{"formula": "m-Hf0.5Zr0.5O2 (001) slab in vacuum (P21/c, 2 cation layers)", "case": "alternating Hf and Zr planes, 2 H2O adsorbed per 27 Å² cell on each surface", "xc": "r2SCAN+rVV10", "remark": "not checked against measurements; sensitive to the arrangement of H", "interlayer separation Δz between cation planes 1 and 2 (plane 1 on the higher-vacuum-level side) [Å]": 2.638}
{"formula": "Pca2_1 HfO2 (010) slab in vacuum (6 cation layers)", "case": "peroxide-type oxygen adsorption on both sides, 1 O per side per 26 Å² cell, polar c-axis", "xc": "r2SCAN+rVV10", "remark": "not checked against measurements", "out-of-plane distance between metal-ion layers 1 and 2, numbered from each free surface and averaged over the two [Å]": 2.550, "out-of-plane distance between metal-ion layers 2 and 3, numbered from each free surface and averaged over the two [Å]": 2.676, "out-of-plane distance between metal-ion layers 3 and 4, numbered from each free surface and averaged over the two [Å]": 2.333}